{"compound": "Cu₃SbS₂Te₂", "space_group": "Cmm2", "system": "at the lattice parameters of Cu₃VS₂Te₂", "method": "LDA", "DOS within ~0.2 eV of EF [states/eV per atom]": 0.248}
{"compound": "Mg3Hg2Se5", "space_group": "I-4m2", "method": "M05", "calculated smallest direct gap [eV]": 2.791}
{"compound": "ordered Ta₀.₅Nb₀.₅Co₅", "space_group": "C2/m", "method": "PBEsol+DMFT", "calculated bandgap [eV]": 0.00}
{"compound": "HgGa4Sb4Te", "space_group": "R3m", "method": "PET-OMat-S (machine-learned potential)", "V/N [Å³ per atom]": 31.3}
{"compound": "InSbSe₄", "space_group": "C2/m", "method": "optB88-vdW", "remark": "without LO-TO splitting", "maximum zone-center phonon frequency (no LO-TO splitting) [cm^-1]": 190}
{"compound": "CoMgO₂", "space_group": "P4/mmm", "method": "LDA", "remark": "not the ground state; doubtful; without LO-TO splitting", "maximum zone-center phonon frequency (no LO-TO splitting) [cm^-1]": 523}
{"compound": "CuRuNbMo", "space_group": "P2/m", "system": "at the lattice parameters of TaNbRuCu", "method": "HSE06", "calculated bandgap [eV]": 0.00}
{"compound": "Sn₃Ge₃S₄Te₂", "space_group": "Cm", "method": "LDA", "remark": "doubtful: the gap is so narrow that the bands may be crossed or inverted", "calculated bandgap [eV]": 0.08}
{"compound": "YSbV₂O₈", "space_group": "P2", "method": "HSE06", "average Y-site bond length (4 nearest neighbors) [Å]": 2.270}
{"compound": "Zn₂MgO₃", "space_group": "I4/mmm", "system": "under biaxial strain of -1.6% in the (001) plane", "method": "PET-MAD-S 1.6 (machine-learned potential)", "directionally averaged lattice thermal conductivity κL at 300 K [W/(m·K)]": 14.43, "κ_lat ⊥ c at 300 K [W/(m·K)]": 16.52, "average lattice thermal conductivity of the isotopically pure crystal at 300 K [W/(m·K)]": 14.78}
{"compound": "NaSrBa₂", "space_group": "Cmm2", "system": "at the lattice parameters of Ba₂SrCa", "method": "PBEsol", "electron-phonon coupling constant λ": 0.329, "electron mean free path at 300 K [nm]": 5.811}
{"compound": "ScLiBr₄", "space_group": "P2/m", "method": "HISS+SOC", "calculated smallest direct gap [eV]": 4.108}
{"compound": "RuBa₂LiO₆", "space_group": "Fm3̄m", "method": "PBEsol", "DOS within ~0.2 eV of EF [states/eV per atom]": 0.542, "GH [GPa]": 49.88, "VRH-averaged elastic modulus E [GPa]": 127.7, "elastic modulus C11 [GPa]": 144.3, "elastic modulus C12 [GPa]": 73.35, "elastic modulus C44 [GPa]": 62.70}
{"compound": "YInO3", "space_group": "R3c", "method": "HSEsol", "bulk elastic modulus [GPa]": 166}
{"compound": "ordered In₀.₆Al₀.₄N", "space_group": "Imm2", "method": "HSE06", "calculated bandgap [eV]": 1.80, "experiment": "In0.6Al0.4N (alloy, P63mc): optical gap = 2.3 eV (film, 298 K, apparent gap, high residual carrier concentration, optical transmittance)"}
{"compound": "Y2ZnSb", "space_group": "Amm2", "method": "r²SCAN", "electron-phonon coupling constant λ": 0.305, "electron mean free path at 300 K [nm]": 5.124}
{"compound": "orthorhombic RuB₂", "system": "under biaxial strain of +1% in the (100) plane", "method": "r2SCAN+SOC", "DOS within ~0.2 eV of EF [states/eV per atom]": 0.185, "elastic strain energy [meV/atom]": 3.671, "avg. in-plane stress (+ = tension) [GPa]": 6.621}
{"compound": "HfTlCsF₆", "space_group": "P312", "method": "r²SCAN", "remark": "doubtful", "orientationally averaged effective hole mass (harmonic average) [m0]": 5.439}
{"compound": "BaInO6I", "space_group": "P312", "method": "GAM", "remark": "without LO-TO splitting", "maximum zone-center phonon frequency (no LO-TO splitting) [cm^-1]": 675}
{"compound": "GaCu₂BS₄", "space_group": "I4̄", "method": "WC", "calculated bandgap [eV]": 1.71}
{"compound": "ordered Sn₀.₅Ge₁.₅C", "space_group": "Cm", "system": "P = 4 GPa", "method": "HSE12s", "calculated bandgap [eV]": 0.00}
{"compound": "IrCdAgH₆", "space_group": "F4̄3m", "method": "RPA@r2SCAN", "formation energy [eV atom⁻¹]": 0.07}
{"compound": "Li₄K₂PSb", "space_group": "Pmm2", "method": "PET-MAD-S 1.6 (machine-learned potential)", "bulk elastic modulus [GPa]": 22}
{"compound": "Mg2Si2Bi3Sb", "space_group": "C2", "method": "r²SCAN", "bulk elastic modulus [GPa]": 42}